Simulation summary

* ScB5N6 (space group P3m1, trigonal): PBE+D3(BJ) calculated energy band gap 0.0 eV
* TiNbSi4 (space group Amm2, orthorhombic): PET-OMat-S (machine-learned potential) K0 144 GPa